DFT results

## CH$_{2}$CC* → CHCC* + H* on Mo(321)
harmonic transition-state theory on rev-vdW-DF2 results
remark: this method missed its lab check on barriers
log10(k$_{f}$/s⁻¹) at 200 °C: 8.8
log10(k$_{f}$/s⁻¹) at 300 °C: 9.5
log10(k$_{f}$/s⁻¹) at 400 °C: 10.0
base-10 logarithm of the per-site reverse rate constant in s⁻¹ at 300 °C and unit coverages: 3.9

## reaction Ti(N(CH3)2)2Cl2* + SiCl3* → Ti(N(CH3)2)2Cl* + SiCl4* on Si-terminated C54-TiSi2(111)
harmonic transition-state theory on rev-vdW-DF2 results
remark: this method missed its lab check on barriers; further bonds break past the saddle
lg(k$_{f}$/s⁻¹) at 200 °C, site-normalised, unit coverages: -2.8
lg(k$_{f}$/s⁻¹) at 300 °C, site-normalised, unit coverages: 0.1
lg(k$_{f}$/s⁻¹) at 400 °C, site-normalised, unit coverages: 2.1
base-10 logarithm of the per-site reverse rate constant in s⁻¹ at 300 °C and unit coverages: 9.8

## reaction Co(iPr-amd)2* → Co(CH3CH(CH2)NC(CH3)NCH(CH3)CH3)(iPr-amd)* + H* on Co/Si-terminated CoSi(100), iPr-amd: N,N'-diisopropylacetamidinate
harmonic transition-state theory on RPBE//rev-vdW-DF2 results
remark: close to its periodic image, so may depend on the cell's size; may be bound too weakly, as this method favours another spin; the barrier may be too low, as DFT didn't follow the whole path
log10(k$_{f}$/s⁻¹) at 200 °C: 6.6
log10(k$_{f}$/s⁻¹) at 300 °C: 7.6
log10(k$_{f}$/s⁻¹) at 400 °C: 8.2

## reaction acac* + HI* → Hacac* + I* on Rh(111), Hacac: acetylacetone (enol), acac: acetylacetonate
harmonic transition-state theory on RPBE//rev-vdW-DF2 results
remark: no saddle, as the path falls straight to the products
lg(k$_{f}$/s⁻¹) at 200 °C, site-normalised, unit coverages: 11.0
lg(k$_{f}$/s⁻¹) at 300 °C, site-normalised, unit coverages: 11.1
lg(k$_{f}$/s⁻¹) at 400 °C, site-normalised, unit coverages: 11.3
base-10 logarithm of the per-site reverse rate constant in s⁻¹ at 300 °C and unit coverages: -1.6